Calculated properties

formula & space group & system & functional & result & lab value \\
\hline
HfTi₂VO₈ & Cm & N dopant on an O site (N_O) (site 2 of 8), 1-in-32 replacement & PBEsol & calculated maximum bandgap in the neighbourhood of the Fermi energy 1.427 eV; calculated energy gap between occupied and unoccupied states 0.000 eV & - \\
reidite (ZrSiO₄) & - & Ir dopant on a Si site (Ir_Si), doped with 12.5% iridium & DD-r²SCANH & calculated energy gap between occupied and unoccupied states 2.594 eV; total spin moment per cell 1 μB; largest local spin magnetic moment μ_spin 0.700 μB & - \\
Sr₄PbSe₅ & I4/m & neutral missing Sr atom (v_Sr), vs. pure elements, 30 atoms/cell & r²SCAN+SOC & formation enthalpy 6.80 eV & - \\
scheelite-type LuVO₄ & I4₁/a & - & HSE12s & calculated VBM–CBM gap 4.65 eV & LuVO4 (I41/amd): band gap 3.8 eV (single crystal) \\
Be₂HgZn₃S₆ & C2 & (100) surface plane, 5.6 Å slab & LDA & ionization potential (IP) 6.23 eV & - \\
VZnGa₂ & - & (100) thin film, approx. thickness 9 Å, Nb instead of the outermost V & HSE06 & calculated VBM–CBM gap 0.00 eV & - \\
MgNi₃ & P6₃/mmc & - & SOGGA & net magnetic moment μ 0.28 μ_B/atom & - \\
Ag₂Cr₂SnS₆ & C2/m & (110) surface plane, 10.3 Å slab & PBEsol & largest local spin magnetic moment μ_spin 2.776 μB & - \\